Simulation summary

When Ruddlesden-Popper Ba2SnO4 (I4/mmm) is calculated with HSE, the computed Eg^dir is 4.72 eV and the computed band gap with SOC is 4.37 eV.
We ran r2SCAN+rVV10 on 1L-PtTeS/1L-W₀.₂₅Mo₀.₇₅Te₂ (remark: unreliable, as it has next to no gap) and found that its interlayer binding energy is 18.1 meV/Å², its separation between the two sheets is 3.42 Å and its interface dipole (ID) is 0.614 eV.
When the (310) surface of LiPd4Cd8 (I4/mmm) is calculated with r²SCAN, the surface energy per unit area is 0.9 J m⁻².
When Al0.6875Ga0.3125N/Al0.3125Ga0.6875N on GaN(0001) is calculated with HSE06+SOC (remark: this method failed a lab check: barrier for holes), the band offset VBM(Al₀.₆₈₇₅Ga₀.₃₁₂₅N) − VBM(Al₀.₃₁₂₅Ga₀.₆₈₇₅N) is -0.176 eV.
When PdCu₃(110) deposited on Bi₁₂SiO₂₀(110) is calculated with r2SCAN+rVV10 (remark: this method failed a lab check: work of separation), the work of separation is 1.21 J m⁻².
When Pd₃Te₂(010) deposited on YNiBi(110) is calculated with r2SCAN+rVV10, the shortest film–substrate distance is 2.55 Å and the dipole-induced potential shift at the interface is 1.14 eV.
When an YAlO₃(001)/BaSnO₃(110) heterostructure, lattice match 2 is calculated with r2SCAN+rVV10 with HSE06 band edges, the band offset VBM(YAlO₃) − VBM(BaSnO₃) is -0.127 eV and the band offset CBM(YAlO₃) − CBM(BaSnO₃) is 4.64 eV.
When hexagonal MoZrP (P-62m) is calculated with r²SCAN, the elastic shear modulus is 121 GPa and the Young's modulus is 304 GPa.